* amorphous InGaZnO4, O atom (bonded to 2 In and 1 Ga; 3.77 Å from the defect) at interstitial H (charge +1; as a hydroxyl; nearest metals Ga at 2.4 Å, Zn at 2.5 Å, In at 2.7 Å, Ga at 2.8 Å and In at 3.1 Å): LAK on r2SCAN geometries (remark: such values missed their lab check; a learned potential made the glass; the sign means little, as η is near 1) C_Q (e²qQ/h) of ¹⁷O 3.56 MHz